With HSE06, we obtain for H at an interstitial site next to a Ca atom occupying an Al lattice site in aluminum nitride AlN (charge -1, spin 1/2, about Cs symmetry, nucleus: Al with 4 N at 1.82 to 1.91 Å, 3.91 Å from the atom with the most spin, mean of 2 alike) (remark: this charge is never the stable one; the isotropic part lacks core polarization) a principal ²⁷Al hyperfine value (smallest in size) of 33.6 MHz, a principal ²⁷Al hyperfine value (middle in size) of 33.8 MHz and a principal ²⁷Al hyperfine value (largest in size) of 45.4 MHz.
With HSE06, we obtain for a F atom occupying an O lattice site next to a Ca atom occupying an Al lattice site in alpha-Al2O3 (charge +2, spin 1, about C1 symmetry, nucleus: Al with 6 O at 1.80 to 2.13 Å, 6.47 Å from the atom with the most spin) (remark: the isotropic part lacks core polarization) a principal ²⁷Al hyperfine value (smallest in size) of -11.8 MHz, a principal ²⁷Al hyperfine value (middle in size) of -12.5 MHz and a principal ²⁷Al hyperfine value (largest in size) of -12.9 MHz.